Computed values

At the harmonic transition-state theory on r²SCAN+rVV10//rev-vdW-DF2 level, the reaction Ru(dmpd)* + O* → Ru(CH3C(CH2)CHC(CH2)CH2)* + OH* on Ru(10-15) (dmpd: 2,4-dimethylpentadienyl) (remark: the same calculation in rev-vdW-DF2 missed its lab check on barriers) shows a common logarithm of the rate constant of the forward reaction in s⁻¹ per site, at 200 °C and unit coverages of -5.3, a common logarithm of the rate constant of the forward reaction in s⁻¹ per site, at 300 °C and unit coverages of -2.1, a common logarithm of the rate constant of the forward reaction in s⁻¹ per site, at 400 °C and unit coverages of 0.1 and a common logarithm of the rate constant of the back reaction in s⁻¹ per site, at 300 °C and unit coverages of -1.0.
At the HSE06 on r²SCAN+rVV10 geometries level, a vacancy of oxygen at the 180-degree domain wall on (010) in polar orthorhombic (Pca21) HfO2 (tetragonal mode in phase across the wall, in-register polar layers, +2 charge state, defect position (0.25, 0.25, 0.25) in nonpolar parent cell units, O site of coordination number 4, one defect every 53 Å² of wall) (remark: not checked against measurements; uncorrected for its images' field, which can attract the wall) shows an absolute difference in defect energy between the two domains of 0.002 eV.
According to DD-r²SCAN, the point defect N_O in rhombohedral perovskite LaAlO3 (minimum-energy configuration at every charge state) (remark: rough, as the host's stress is far from linear; the supercell may bias an open shell's anisotropy; not checked against measurements) has a rate of change of formation energy with (001) in-plane biaxial tensile strain at charge 0 of -55 meV/%, a lowest slope of formation energy vs. tensile strain among defect orientations, uniaxial stress along [100], charge 0 of -56 meV/% and a rate of change of the formation energy with uniaxial-stress tensile strain along [100], q = 0, highest value over orientations of 18 meV/%.
At the PBE0-D3(BJ) level, the gas-phase reaction Hf(hmds)(OMe)3 → Hf(OMe)3 + hmds (hmds: bis(trimethylsilyl)amido) shows a r(Hf-N), leaving ligand, reactant geometry of 2.065 Å, a summed Wiberg-Mayer bond order to the departing ligand of 0.85, a relaxed force constant of the cleaved bond, before cleavage of 258 N/m, a Q_Bader(L), L = leaving ligand, reactant geometry of -0.64 e and an electronic dissociation energy to unrelaxed fragments of 495 kJ mol⁻¹.
At the rev-vdW-DF2 level, the band of the Al-O stretch of OH bonded to two Al and Hf (mixed with the motion of the slab's own bonds; Hf-O stretch of OH bonded to Hf; one mode per cell) at the reacting site after the step O-HfCl3* + H2O → O-HfCl2(OH)* + HCl (earlier: HfCl4 binds at O-H and loses Cl as HCl) on (0001)-oriented α-Al2O3 with a hydroxylated surface (15.3 bridging OH sites/nm²) (in-plane cell area of 1.4 nm²) (remark: the product may have lower forms) shows a mean bond distance of the stretching bonds of 1.865 Å.
At the r²SCAN-D4//ωB97X-D3(BJ) level, gaseous GeH2I (name: iodogermyl radical) (remark: not checked against measurements) shows a vertical ionization potential of 8.50 eV, an adiabatic IE of 7.80 eV and an EA (adiabatic) of 2.44 eV.
According to PBEsol ΔSCF on r²SCAN+rVV10 geometries, a C atom (in C5HF6O2; bonded to O and 2 C) of reacted hexafluoroacetylacetone (enol) (split into C5HF6O2 (on Ga and O) and H (on O)) on bare (010) face of beta-Ga2O3 (at a coverage of 0.73/nm²) (remark: its lab check passed, but had no case like this; the surface is metastable, as it has a lower form; other products may be lower; less sure, as electrons probably drifted into a level that the hole pulls down) has an E_B(C 1s) (adsorbate-free surface E_vac = 0, calibrated to one experimental line) of 293.28 eV.
At the PW6B95-D3(BJ)//ωB97X-D3(BJ) level, the gas-phase ligand exchange Rh(C2H4)2Cp + AlCl3 → Rh(C2H4)2Cl + AlCpCl2 (remark: not checked against measurements; a lower saddle may exist) shows a H(TS) − ΣH(isolated starting reactants) at 298 K for step 1 of 2 on the singlet path of 0.0 kJ mol⁻¹.
According to r²SCAN+rVV10, the reaction Si-O + HCl → Si-Cl + H-O of one molecule with one Si-O bond in SiO2 in non-crystalline form (product state for one 1.63 Å Si–O bond chosen for a low-energy transition state, attacked Si bonded to 4 O, leaving O bonded to 2 Si with a bond angle of 122°) (remark: a learned potential made the glass) has a Si–O distance for the scissile bond (attacked to departing atom) of 3.28 Å, a distance from the molecule-derived Cl to the attacked Si site of 2.05 Å, a distance between the Cl of the molecule and the transferred H of 2.52 Å and a d(O_leaving–H_transferred) of 0.96 Å.
According to ωB97M-V//ωB97X-D3(BJ), the gas-phase dissociative electron attachment e⁻ + SnOF2 → SnF2⁻ + O (remark: not checked against measurements) has a 0 K thermochemical limit for the reaction of 0.74 eV.
According to r²SCAN+rVV10, a surface Cu atom (bonded to 9 Cu, and to I and Zr of the adsorbate; 0.1 Å above the adsorbate-free surface's top heavy atom; one of 2 alike) beside intact adsorbed ZrI4 on bare (111)-oriented copper surface (at a coverage of 1.14/nm²) has a shortest Cu-Cu bond distance of 2.51 Å, a longest Cu–Cu bond of 2.62 Å, a Cu–I(ads) bond length of 2.70 Å and a Cu–Zr(ads) bond length of 3.23 Å.
According to DD-r²SCAN, the point defect Pt_Si in beta-Si3N4 (space group #176) (overall spin moment 1 μB when the defect charge is +1, 0 μB when it is 0) (remark: a lower electronic state was found; such values missed their lab check) has a Franck–Condon energy E_FC in final charge state +1, from the ground-state geometry of initial charge state 0 of 0.62 eV, a Huang–Rhys factor S for relaxation in charge state +1 from the geometry of charge state 0 of 13, a ħω_eff, charge state q = +1, along the +1/0 configuration coordinate of 37 meV, a Franck–Condon energy E_FC in final charge state 0, from the ground-state geometry of initial charge state +1 of 0.66 eV, a Huang–Rhys factor S for relaxation in charge state 0 from the geometry of charge state +1 of 13 and a ħω_eff, charge state q = 0, along the +1/0 configuration coordinate of 39 meV.